{"formula": "tetragonal Mn₂Rh", "sg": "I4/mmm", "case": "(103) surface plane", "xc": "r2SCAN meta-GGA", "surface energy [J/m2]": 2.01}
{"formula": "barite-type anhydrous calcium sulfate", "case": "(210) surface plane", "xc": "r2SCAN meta-GGA", "surface energy [J/m2]": 0.56}
{"formula": "CuBeGaSe3", "sg": "Cm", "case": "(51-2) surface", "xc": "r2SCAN meta-GGA", "surface energy [J/m2]": 0.46}
{"formula": "rhombohedral Mn₂NiPtSb₂", "sg": "R3m", "case": "(112̄3) surface plane", "xc": "r2SCAN meta-GGA", "surface energy [J/m2]": 1.28}
{"formula": "Cs3NbCl8", "sg": "P63mc", "case": "(0001) surface", "xc": "r2SCAN+rVV10", "remark": "may be polar", "surface energy [J/m2]": 0.20}
{"formula": "monoclinic Hf₂TiN₂", "sg": "C2/m", "case": "(201) surface plane", "xc": "r2SCAN meta-GGA", "surface energy [J/m2]": 2.05}
{"formula": "ScAlO3 perovskite", "sg": "Pnma", "case": "(021) surface", "xc": "r2SCAN meta-GGA", "surface energy [J/m2]": 1.83}
{"formula": "hexagonal Zr₂Fe₃Si", "sg": "P6₃/mmc", "case": "(213̄0) surface plane", "xc": "r2SCAN meta-GGA", "surface energy [J/m2]": 2.43}
{"formula": "tetragonal HgBeTe₂", "sg": "I4̄2d", "case": "(110) surface plane", "xc": "r2SCAN+rVV10", "surface energy [J/m2]": 0.39}
{"formula": "hexagonal YCuPb", "sg": "P6₃mc", "case": "(101̄3) surface plane", "xc": "r2SCAN meta-GGA", "surface energy [J/m2]": 1.22}
{"formula": "cubic Fe₁₃Ge₃", "sg": "Pm3̄m", "case": "(110) surface plane", "xc": "r2SCAN meta-GGA", "surface energy [J/m2]": 1.95}
{"formula": "monoclinic MnFeB", "sg": "C2/m", "case": "(010) surface plane", "xc": "r2SCAN meta-GGA", "surface energy [J/m2]": 2.68}